polar orthorhombic (Pca21) HfO2 with La on 6.25% of the cation sites and Ta on 6.25% of the cation sites, clamped to the polar phase's (001) plane at +2% biaxial strain, in its own lowest orientation, one quasi-random Hf28La2Ta2O64 cell by r2SCAN+rVV10 (remark: not checked against measurements) => film energy relative to the polar orthorhombic phase (Pca2_1) film -11.3 meV per formula unit
bare Al(111) slab, Ga atom (in C4H10Ga; bonded to 2 C, and to 3 Al of the surface) of reacted GaEt3 (split into C4H10Ga (on Al) and C2H5 (on Al)), θ = 0.91 nm⁻² by r2SCAN+rVV10 (remark: other products may be lower) => shortest Ga-C bond distance 2.00 angstrom, longest Ga–C bond 2.01 angstrom, shortest Ga–Al_surf bond distance 2.70 angstrom, distance from Ga to the farthest surface Al atom bonded to it 2.77 angstrom, height h above the top non-H atom of the adsorbate-free slab 2.2 angstrom
Ge(111), with one H on each top Ge atom, etch step (*Ge)GeF3 + H2O(g) → *GeH + GeF3(OH)(g) (H2O breaking the last Ge-Ge back bond; once the site has reacted with 2 HF), 1.25 nm² cell by transition-state theory on HSE06-D3(BJ)//r2SCAN+rVV10 (remark: r2SCAN+rVV10 missed its lab check on barriers; its electronic state is in doubt) => log10 of the reaction rate per free site in s⁻¹ from the gas phase at 1 Torr and 25 °C -28.1, log10 of the reaction rate per free site in s⁻¹ from the gas phase at 1 Torr and 250 °C -14.5, log10 of the reaction rate per free site in s⁻¹ from the gas phase at 1 Torr and 600 °C -7.1, log10 k (k in s⁻¹, reaction from the adsorbed state, 25 °C) -23.3, log10 k (k in s⁻¹, reaction from the adsorbed state, 250 °C) -8.1, log10 k (k in s⁻¹, reaction from the adsorbed state, 600 °C) 0.0
ligand exchange [Ge(OH)6]²⁻ + C4H6O5 → [Ge(C4H3O5)(OH)3]²⁻ + 3 H2O in water, ligand, in any protonation state: L-malate by PBE0-D3(BJ)/SMD//B3LYP-D4 with no outer waters (remark: not checked against measurements, and ωB97M-V/SMD's mean absolute error on binding constants is 9.3 log units) => decimal logarithm of the equilibrium constant K at 25 °C 27.0
adlayer of NiCp on Al-terminated NiAl(100), A = 1.49 nm² by rev-vdW-DF2 => WF at 0.7 per nm² 3.84 eV, mean atoms-in-molecules (Bader) net charge per adsorbate at 0.7 per square nanometre -1.39 e, WF at 1.3 per nm² 3.63 eV, mean atoms-in-molecules (Bader) net charge per adsorbate at 1.3 per square nanometre -1.39 e, WF at 2.0 per nm² 3.51 eV, mean atoms-in-molecules (Bader) net charge per adsorbate at 2.0 per square nanometre -1.40 e
Ba,Nb co-doped antipolar orthorhombic Pbca HfO2 with 3.12% Ba and 6.25% Nb on the cation sites, stress-free, Hf29Nb2BaO64 SQS supercell, one configuration by r2SCAN+rVV10 => effective coordination number of oxygen 3.3, average bond length of O 2.127 angstrom
alpha-Al2O3, Cu_i–N_O center, charge +2, spin 1, about C1 symmetry, nucleus: Cu with 5 O at 1.93 to 2.01 Å, 1 N at 1.94 Å and 2 Al at 2.26 to 2.28 Å, part of the defect and with the most spin by r2SCAN on HSE06 geometries => Voronoi atomic spin population ρ 0.868 electrons
amorphous SiO2 between TiN(001) electrodes with 1.7 more O per nm², Si atom (bonded to 2 O at 1.63 to 1.70 Å and 2 N at 1.64 to 1.76 Å; bonded to the added N; 2.1 Å into the amorphous SiO2 from the electrode's outer plane) at N on O's site (1.9 Å into the amorphous SiO2 from the electrode's outer plane) in a stack by r2SCAN ΔSCF (remark: atoms' shifts narrowly missed their lab check; one small model of the interface; the shift's zero is unsure by a few tenths of an eV; the frozen core made Si's shifts 12% too large in test molecules) => Si 2p BE shift (reference: mean peak position in defect-free amorphous SiO2, 3–5.5 Å from the metal) -1.55 eV
polar Pca2₁ phase of ZrO2 with 12.5 cat.% Sc and compensating vacancies on 3.12% of O sites, (001) film, equibiaxial strain +2%, one SQS realization (Zr28Sc4O62), lowest unconstrained path found for polarization switching in 32 f.u. by r2SCAN+rVV10 (remark: the polar phase is strongly distorted) => V/N_cation at the transition state 34.77 Å3, calculated Eg (at the transition state) 4.27 eV
reaction Pt(MeCp)(CH3)3(g) + 9 (CH3)2NNH2(g) → Pt(s) + 9 CH3NCH2(g) + 9 HCN(g) + 17 H2(g) by CCSD(T) with measured sublimation enthalpies => heat of reaction at 298 K (ΔH) 10.05 eV
a free-standing (10-10) film of 4 cation layers cut from hexagonal (P-3m1) La2O3, indexed on a 3.9 × 3.9 × 6.1 Å cell, 2×1 cell, with 2 H2O taken up on each face per 48 Å² cell by r2SCAN+rVV10 (remark: the same calculation in HSE06 missed its lab check; sensitive to the arrangement of H; the k-mesh can miss a band edge) => ionisation energy I from bulk Ev at the face with higher E_vac 5.58 eV, ionisation energy from the bulk band edge (face with the lower vacuum level) 5.36 eV
a-Ga-Zn-O (cation ratio Ga:Zn = 1:5), Zn atom (neighbours O at 1.87 and 1.99 Å; nearest metal Zn at 2.98 Å; 3.3 Å from the defect) with the most spin in its sphere at an O vacancy holding one H (charge 0; as H on metal; the missing O was bonded to 2 Ga and 1 Zn; nearest metals Ga at 1.7 Å, Zn at 2.0 Å, Ga at 2.9 Å, Zn at 3.0 Å and Zn at 3.3 Å) by LAK on r2SCAN geometries (remark: not checked against measurements; a learned potential made the glass; it may ionize in a larger cell; the isotropic part lacks core polarization; this form is never the stable one in HSE06) => zinc-67 isotropic hyperfine constant 656 MHz, smallest-magnitude ⁶⁷Zn A-tensor principal component 647 MHz, zinc-67 principal hyperfine parameter A of intermediate magnitude 647 MHz, ⁶⁷Zn HFC tensor principal value of greatest magnitude 674 MHz
gaseous Sc(tBu)Cl2, name: (tert-butyl)dichloroscandium by ωB97X-D3(BJ) => charge on the Sc atom from Hirshfeld population analysis (HPA) 0.58 e, Hirshfeld charge of the tBu ligand -0.02 e, charge on each chlorine atom by Hirshfeld partitioning -0.28 e
amorphous multicomponent oxide with In, Ga and Zn cations in a mole ratio of 1:3:2, Ga atom (bonded to 5 O; to 4 O without the defect; 2.37 Å from the defect) at interstitial H (charge +1; as a hydroxyl; nearest metals Ga at 2.4 Å, Zn at 2.6 Å, In at 3.0 Å, Ga at 3.1 Å and Zn at 3.3 Å) by LAK on r2SCAN geometries (remark: such values missed their lab check; a learned potential made the glass; the sign means little, as η is near 1) => ⁷¹Ga quadrupolar coupling constant C_Q 13.5 MHz
bare (0001) β-Si3N4, surface Si atom (bonded to 3 N, and to N of the adsorbate; 0.2 Å below the adsorbate-free surface's top heavy atom; one of 2 alike) beside intact adsorbed HfCp(NMe2)3, θ = 0.67 nm⁻² by PBEsol ΔSCF on r2SCAN+rVV10 geometries (remark: its lab check passed, but had no case like this; the surface is metastable, as it has a lower form; partly dissociated, with a bond stretched by over 18%; at best metastable, as a reacted form is lower) => Si 2p3/2 BE (vs. E_vac of the adsorbate-free surface, one-point calibration to experiment) 106.87 eV, silicon 2p3/2 core-electron binding energy shift (ΔCEBE) from the same level in the substrate 0.14 eV
a-In-Ga-O (cation ratio In:Ga = 1:2), O atom (bonded to 2 In and 1 Ga; 2.30 Å from the defect) at interstitial H (charge +1; as a hydroxyl; nearest metals Ga at 2.4 Å, In at 2.6 Å, Ga at 3.1 Å, Ga at 3.2 Å and In at 3.2 Å) by LAK on r2SCAN geometries (remark: such values missed their lab check; a learned potential made the glass; includes a lasting rearrangement of the glass) => ¹⁷O quadrupole coupling constant (C_Q) 5.22 MHz